First-principles data

crystal, space group, functional, result
RbLaMgS3, "Cmcm, no. 63", r2SCAN+rVV10, DOS effective mass md* of the conduction band 0.90 m_e; CB effective density of states at room temperature 2.2e+19 per cm³; ΔE to next CB 0.24 eV; hole mass 2.8 m_e; effective hole mass for density of states calculations 7.5 m_e; hole effective density of states (Nv) at room temperature 5.2e+20 per cm³
Ca2Mo3O8, "P6_3mc, no. 186", r2SCAN+U, hull distance 84 meV/atom; theoretical density 4.60 g/cc